formula	system	functional	remark	mean magnitude of the ¹¹⁵In quadrupolar coupling constant C_Q over 4 sites where that atom is In [MHz]	min. absolute ¹¹⁵In QCC (C_Q, 4 In sites) [MHz]	magnitude of the ¹¹⁵In NQCC C_Q, highest of 4 In-occupied sites [MHz]	variability (1 SD) in the magnitude of the ¹¹⁵In QCC (C_Q) across 4 In-occupied sites [MHz]
amorphous InGaZnO4	nearest metal to an H on metal at an O vacancy holding two H (charge +2)	HSE06 on r²SCAN geometries	such values missed their lab check, which had only other elements; a learned potential made the glass; some sites aren't minima in HSE06	326	142	554	201